Computed values

crystal	symmetry	theory	result	observed
BaYAgS3	C2/m	r²SCAN+rVV10	density 4.88 g/cm³; energy above competing phases 17 meV/atom; cohesive energy 5.07 eV/atom	-
tetragonal AgPdF3	I4/mcm, no. 140	r2SCAN	density 6.41 g/cm³; energy above competing phases 19 meV/atom; cohesive energy 3.23 eV/atom	-
tetragonal MnCoIr2	P4/mmm, no. 123	r2SCAN	density 15.56 g/cm³; cohesive energy 5.71 eV/atom; states at Fermi level 0.687 per eV per atom	-
LaLu4N5	R-3m	r2SCAN	density 10.60 g/cm³; energy above competing phases 57 meV/atom; cohesive energy 6.42 eV/atom	-
hexagonal Ir6PtB3	P-6m2, no. 187	PBEsol	density 19.07 g/cm³; states at Fermi level 0.67 per eV per atom	-
LuCoC	P42/mmc	r2SCAN	density 9.55 g/cm³; energy above competing phases -36 meV/atom; states at Fermi level 0.34 per eV per atom	-
tetragonal VMo3	P4/mmm, no. 123	r2SCAN	density 9.39 g/cm³; energy above competing phases -49 meV/atom; cohesive energy 5.49 eV/atom; states at Fermi level 0.50 per eV per atom	-
orthorhombic ReMnRu	Amm2, no. 38	r2SCAN	density 13.73 g/cm³; cohesive energy 5.68 eV/atom; states at Fermi level 0.711 per eV per atom	-
rhombohedral K3Cr4S8	R-3m, no. 166	PBE	density 3.11 g/cm³; energy above competing phases 134 meV/atom; cohesive energy 3.67 eV/atom; states at Fermi level 0.50 per eV per atom	-
monoclinic AgScHf2O6	C2/m, no. 12	r2SCAN	density 6.21 g/cm³; energy above competing phases 188 meV/atom; cohesive energy 6.76 eV/atom	-
orthorhombic ZrIrP	Pnma, no. 62	PBE	density 11.20 g/cm³; energy above competing phases -110 meV/atom; cohesive energy 6.85 eV/atom; states at Fermi level 0.16 per eV per atom	-
hexagonal V2SiC	P63/mmc, no. 194	r2SCAN	density 5.27 g/cm³; cohesive energy 5.99 eV/atom; states at Fermi level 0.48 per eV per atom	-
CsCaBr3	Cmcm	r²SCAN+rVV10	density 3.93 g/cm³; energy above competing phases 10 meV/atom; cohesive energy 3.73 eV/atom	CsCaBr3 (Pm-3m): density 3.72 g/cm³ (Eu2+-doped)
tetragonal Li2PtF6	P42/mnm, no. 136	r2SCAN	density 5.50 g/cm³; energy above competing phases -105 meV/atom; cohesive energy 3.92 eV/atom	Li2PtF6 (Na2SnF6 type, P21/c): density 5.41 g/cm³ (X-ray)
orthorhombic LiClO4	Pmn21, no. 31	r²SCAN+rVV10	density 2.57 g/cm³; energy above competing phases 66 meV/atom; cohesive energy 3.07 eV/atom	LiClO4 (orthorhombic, Pnma): density 2.43 g/cm³ (293 K)
Li3TlHg2Te4	R3m	r2SCAN	density 6.31 g/cm³; energy above competing phases 10 meV/atom; cohesive energy 2.35 eV/atom	-